FeIr3 (space group Pm-3m, no. 221), Mo_Fe center, 11.1% Mo-doped
functional: r2SCAN meta-GGA
average DOS within approximately ±0.4 eV of the Fermi level: 0.820 states/eV per atom
spin polarization P close to the Fermi level: 20.60 %
total magnetization of the cell: 30.53 μ_B
largest atomic spin magnetic moment: 3.291 μ_B

ScGe3 (space group Cmcm), neutral Ge-on-Sc antisite, 32-atom cell
functional: r2SCAN meta-GGA
average DOS within approximately ±0.4 eV of the Fermi level: 0.343 states/eV per atom

Hf3S8Te2Zr2 (space group P-3m1, no. 164), S_Te^{×} center, cell size N_atoms = 45
functional: HSE06+D3(BJ)
average DOS within approximately ±0.4 eV of the Fermi level: 0.156 states/eV per atom

AgAu3 (space group Cmmm, no. 65), Ag_i^{×} center, cell size N_atoms = 32
functional: HSE06 hybrid DFT
average DOS within approximately ±0.4 eV of the Fermi level: 0.219 states/eV per atom

CaP2Pd4 (space group P4_2/mnm, no. 136), Sc_Ca center, substituted fraction x = 1/4
functional: GGA-PBEsol
average DOS within approximately ±0.4 eV of the Fermi level: 0.519 states/eV per atom

Ag3S8Zr3 (space group R-3m, no. 166), Sn_Zr center, substituted fraction x = 1/6
functional: r2SCAN meta-GGA
remark: doubtful: the cells may differ in a second way, such as a distortion that only some of them made, so their differences needn't come from the stated change
average DOS within approximately ±0.4 eV of the Fermi level: 0.221 states/eV per atom

Hf6N5 (space group C2/m), neutral H interstitial, 33-atom cell
functional: HSE06 hybrid DFT
average DOS within approximately ±0.4 eV of the Fermi level: 0.284 states/eV per atom

Al8YZr3 (space group P3m1, no. 156), V_Al^{×} center (site 2 of 4), cell size N_atoms = 36
functional: WC
average DOS within approximately ±0.4 eV of the Fermi level: 0.579 states/eV per atom

Ge4Sn3 (space group P1, no. 1), Mn_Sn center (site 2 of 6), substituted fraction x = 1/12
functional: DFT-LDA
average DOS within approximately ±0.4 eV of the Fermi level: 0.175 states/eV per atom
spin polarization P close to the Fermi level: 17.42 %
total magnetization of the cell: 3.488 μ_B
largest atomic spin magnetic moment: 4.061 μ_B

Ag2FeIr3Rh10 (space group P4mm, no. 99), intermediate defect pair
functional: r2SCAN meta-GGA
average DOS within approximately ±0.4 eV of the Fermi level: 1.176 states/eV per atom
spin polarization P close to the Fermi level: -5.98 %
largest atomic spin magnetic moment: 3.432 μ_B
pair association energy (negative favors association): 0.399 eV

BaMo3Te3 (space group P6_3/m, no. 176)
functional: r2SCAN-L
average DOS within approximately ±0.4 eV of the Fermi level: 0.590 states/eV per atom

PdRhSe3 (space group R-3, no. 148), Sc_Rh center, substituted fraction x = 1/6
functional: r2SCAN-L
average DOS within approximately ±0.4 eV of the Fermi level: 0.561 states/eV per atom

P2Sb2Ti (space group Amm2, no. 38)
functional: optB88-vdW
average DOS within approximately ±0.4 eV of the Fermi level: 0.466 states/eV per atom

pyrite-type iridium dioxide, Ti_Ir center, substituted fraction x = 1/16
functional: BLYP
average DOS within approximately ±0.4 eV of the Fermi level: 0.576 states/eV per atom

A15 GeV3 (space group Pm-3n, no. 223), Rh_V center, substituted fraction x = 1/24
functional: r2SCAN-L
average DOS within approximately ±0.4 eV of the Fermi level: 1.092 states/eV per atom

Fe2MnNi12Pt (space group I4/mmm, no. 139), Mn_Ni^{×} center (next to 4 Fe and 8 Ni), cell size N_atoms = 32
functional: GGA-PBEsol
average DOS within approximately ±0.4 eV of the Fermi level: 1.093 states/eV per atom
spin polarization P close to the Fermi level: -27.09 %
total magnetization of the cell: 35.2 μ_B
largest atomic spin magnetic moment: 3.366 μ_B

Lu4B3C4 (space group P2/m), Se substituting for C (site 2 of 2), 1 in 16
functional: GGA-PBEsol
average DOS within approximately ±0.4 eV of the Fermi level: 0.213 states/eV per atom

Al7CaNi5 (space group C2, no. 5), Ga_Al center (next to 6 Al and 4 Ni), substituted fraction x = 1/14
functional: HSE06 hybrid DFT
average DOS within approximately ±0.4 eV of the Fermi level: 0.330 states/eV per atom

molybdenum mononitride (MoN) (space group P6_3/mmc, no. 194)
functional: MS-B86bl
average DOS within approximately ±0.4 eV of the Fermi level: 0.388 states/eV per atom

GeSi3C (space group R3m), Al substituting for Si (site 3 of 6), 1 in 18
functional: HSEsol
average DOS within approximately ±0.4 eV of the Fermi level: 0.082 states/eV per atom

BaCoGa6 (space group P4/mmm, no. 123)
functional: DFT-LDA
average DOS within approximately ±0.4 eV of the Fermi level: 0.472 states/eV per atom

CuTi5 (space group Cmmm, no. 65)
functional: optB88-vdW
average DOS within approximately ±0.4 eV of the Fermi level: 1.514 states/eV per atom

Ag4Sc5Sn (space group P4/mmm, no. 123)
functional: r2SCAN+SOC
average DOS within approximately ±0.4 eV of the Fermi level: 0.868 states/eV per atom

Pt3Cu2Al2 (space group R3m), Ag substituting for Pt (next to 3 Al, 3 Cu and 6 Pt), 8.33% Ag
functional: BEEF-vdW
average DOS within approximately ±0.4 eV of the Fermi level: 0.419 states/eV per atom

Au2AgInSb (space group P3m1), neutral Sb-on-In antisite, 30-atom cell
functional: AM05
average DOS within approximately ±0.4 eV of the Fermi level: 0.396 states/eV per atom

HfTaV2Ge2 (space group P4mm), neutral Hf-on-V antisite, 24-atom cell
functional: GGA-PBEsol
average DOS within approximately ±0.4 eV of the Fermi level: 0.479 states/eV per atom

MoNb6Sn (space group Pm-3, no. 200), Pb_Sn center, substituted fraction x = 1/4
functional: HSE06 hybrid DFT
average DOS within approximately ±0.4 eV of the Fermi level: 0.552 states/eV per atom

Sc12TiAl3 (space group P4/mmm), Ta substituting for Sc (site 1 of 5), 1 in 24
functional: r2SCAN+SOC
average DOS within approximately ±0.4 eV of the Fermi level: 1.242 states/eV per atom

Cu4SnZn8 (space group C2/m, no. 12), V_Zn^{×} center (14-fold site), cell size N_atoms = 26
functional: GGA-PBEsol
average DOS within approximately ±0.4 eV of the Fermi level: 0.290 states/eV per atom

PdYZn4 (space group F-43m, no. 216), Zr_Y center, substituted fraction x = 1/4
functional: r2SCAN+SOC
average DOS within approximately ±0.4 eV of the Fermi level: 0.502 states/eV per atom

AgCuS6 (space group P-1), neutral Ag-on-Cu antisite, 32-atom cell
functional: HSE06+D3(BJ)
average DOS within approximately ±0.4 eV of the Fermi level: 0.236 states/eV per atom

Al6CuNi2Pt3 (space group Cmmm, no. 65)
functional: vdW-DF3-opt1
average DOS within approximately ±0.4 eV of the Fermi level: 0.349 states/eV per atom